DFT results

monoclinic hafnium(IV) oxide (#14), ruthenium in an interstitial position (Ru_i) by r2SCAN meta-GGA => Bader charge on Ru for defect charge state q = -2 -0.40 e
zinc-blende boron monoarsenide, ruthenium in an interstitial position (Ru_i) by r2SCAN meta-GGA => Bader charge on Ru for defect charge state q = +1 -0.05 e, Bader charge on Ru for defect charge state q = 0 -0.06 e, Bader charge on Ru for defect charge state q = -1 -0.19 e
3C-SiC (F-43m), interstitial Ru by r2SCAN meta-GGA (remark: this charge state isn't settled) => Bader charge on Ru for defect charge state q = -1 -1.01 e
cubic strontium titanium trioxide, ruthenium in an interstitial position (Ru_i) by r2SCAN meta-GGA => Bader charge on Ru for defect charge state q = +4 1.58 e, Bader charge on Ru for defect charge state q = +3 1.33 e, Bader charge on Ru for defect charge state q = +1 0.68 e, Bader charge on Ru for defect charge state q = 0 0.37 e
adatom-bearing Ru(0001), added Ru atom (originally bonded to 3 Ru) carrying 3 CO, 1.57 nm² surface cell by r2SCAN+rVV10 (remark: a state may be metastable; its electronic state is in doubt) => Bader charge of the Ru atom 0.55 e, total Bader charge of the ligands -1.07 e, Δz of the Ru atom (positive outward) 0.40 Å, shortest bond distance from the Ru atom to the surface 2.50 Å, number of remaining Ru–surface bonds 3
anatase titanium(IV) oxide, ruthenium on the titanium site (Ru_Ti) by r2SCAN meta-GGA => Bader charge on Ru for defect charge state q = -2 1.45 e
Al7GaN8 (#8), ruthenium on the aluminum site (Ru_Al), atomically ordered alloy, substitution at the 4b Wyckoff site, 4 neighbouring N atoms, average site–N distance 1.89 Å by r2SCAN meta-GGA (remark: this charge state isn't settled) => Bader charge on Ru for defect charge state q = -1 0.74 e